Computed values

DFT (PBE) gives Sc4GaN5 (C2/m) a hole eff. mass (directional harmonic avg.) of 0.438 m₀.

PET-MAD-S 1.6 (machine-learned potential) gives rhombohedral WCd2GeO6 (R3) a V/N of 13 Å^3/atom.

PET-OMAD-S (machine-learned potential) predicts that Ta2MoLi (Fm-3m) has a lowest zone-centre optic mode frequency (negative when imaginary) of 115.7 cm^-1.

DFT (PBE) gives CsCl-type ZnAu (+1.5% shear, axes [001] and [110]) a N(E) within ~0.2 eV of EF of 0.241 states/eV per atom, an average vF of 15.16 10⁵ m/s, an E_strain of 0.539 meV/atom and a shear stress of 0.744 GPa.